Calculated properties

Al(N,N'-dimethylacetamidinato)* → Al* + N,N'-dimethylacetamidinate* on the RuAl (110) surface with an Al/Ru termination, Me-amd: N,N'-dimethylacetamidinate
functional: RPBE//rev-vdW-DF2
remark: DFT didn't follow the whole path
activation barrier from the adsorbed reactant: 1.87 eV